{"compound": "a-GaZnO (Ga:Zn = 5:1)", "system": "O atom (bonded to 2 Ga and 1 Zn; 2.57 Å from the defect) at an O vacancy holding one H (charge +1; as H on metal; the missing O was bonded to 3 Ga; nearest metals Ga at 1.7 Å, Ga at 1.8 Å, Ga at 2.2 Å, Ga at 3.5 Å and Ga at 3.5 Å)", "method": "r2SCAN", "remark": "such values missed their lab check; a learned potential made the glass", "¹⁷O quadrupole coupling constant (C_Q) [MHz]": 4.08, "ηQ": 0.29}